DFT results

Si(100) 2×1 with both atoms of every dimer bearing one H, etch step (*Si)2(*SiH)SiCl + HCl(g) → (*Si)(*SiH)SiCl2 + *SiH (HCl breaking the Si-Si back bond), cell area 1.18 nm²; r²SCAN+rVV10 (remark: other bonds change too); zero-point energy contribution to the activation energy from the adsorbed state -0.04 eV; ΔZPE‡ (separated reactants → TS) 0.00 eV; zero-point correction to ΔEr, infinitely separated reactants to product 0.06 eV
amorphous SiO2 with 4.1 OH per nm², etch step (*O)SiF3 + H2O(g) → *OH + SiF3(OH)(g) (H2O breaking the last Si-O back bond; once the site has reacted with 1 HF), at a site where one Si atom starts bonded to F at 1.56, F at 1.57, F at 1.57, O at 1.59 Å, 1.45 nm² cell; r²SCAN+rVV10 (remark: one patch of a glass that a learned potential made; one site of one small amorphous model; the surface is metastable, as it has a lower form); zero-point energy contribution to the activation energy from the adsorbed state -0.12 eV; ΔZPE‡ (separated reactants → TS) -0.02 eV; ZPE correction to E_ads before reaction 0.1 eV; ΔE_ZPE for the reaction, from isolated reactants to isolated products 0.03 eV
otherwise H-terminated Si(001)-(2×1), reaction SiHCl3(g) → SiCl3* + H* (dissociative adsorption) at the two atoms of one dimer (bare Ge and bare Ge), surface supercell of 2.36 nm²; r²SCAN+rVV10; ZPE contribution to the surface reaction barrier Ea, referenced to the adsorbed reactant -0.03 eV; difference in zero-point energy between the transition state and the separated reactants -0.03 eV; ZPE(adsorbed state before reaction) − ZPE(separated reactants) 0.00 eV; change in the product's energy relative to the separated reactants on including ZPE 0.00 eV